ωB97X-D3(BJ) run on gaseous CuCp(OH)⁻, singlet, rearranged, anion of: (cyclopentadienyl)(hydroxo)copper finished: closest Cu-C distance = 2.135 Å, Cu–O separation = 1.855 Å
PBE0-D3(BJ) run on gaseous CuCp(CO) finished: r_min(Cu–C), centre to ligand = 1.753 Å, longest Cu–C coordination distance at the Cu center = 2.171 Å, central Cu atomic charge from intrinsic atomic orbitals = 0.90 e, QTAIM charge on the central Cu = 0.58 e